Simulation summary

Sr2CaO3 (P-3m1), +1.2% biaxial strain in the (0001) plane
functional: revPBE+D3
wavenumber of the lowest-lying optical phonon at the Brillouin zone centre (negative if imaginary): 99.45 1/cm